Computed values

compound; case; functional; remark; result
V_O-2H complex in a-InGaZnO4; site average, EF at the conduction-band edge, referenced to ½O2 and ½H2; HISS; "a learned potential made the glass; not checked against measurements; some of its traps are shallow in r2SCAN, and may ionise in a larger cell"; defect formation energy E^f[X^q] for q = 0 4.02 eV
C atom adsorbed on Mo(110) at a CO precoverage of 12.5 nm⁻²; 1.12 nm² of surface per periodic cell; rev-vdW-DF2; this method missed its lab check on clean surfaces; "formation energy relative to CH4(g) and H2(g) 1.81 eV; change in adsorption energy relative to the clean surface (positive = weaker binding) 0.94 eV"
CHCC(C)CC adsorbed on Ru(10-11); -; optB88-vdW//rev-vdW-DF2; the same calculation in rev-vdW-DF2 missed its lab check; formation energy relative to CH4(g) and H2(g) 7.44 eV
CH2CH(O)CHCH adsorbed on Ir(111); -; optB88-vdW//rev-vdW-DF2; the same calculation in rev-vdW-DF2 missed its lab check; formation energy referenced to gas-phase CH4, H2O and H2 3.84 eV
CHCHCHCHCH on CO-precovered Rh(111) (4.0 CO/nm²); 1.01 nm² of surface per periodic cell; r2SCAN+rVV10//rev-vdW-DF2; "the same calculation in rev-vdW-DF2 missed its lab check on clean surfaces; the slab's lower magnetic state isn't used"; "formation energy relative to CH4(g) and H2(g) 4.17 eV; change in adsorption energy relative to the clean surface (positive = weaker binding) -0.15 eV"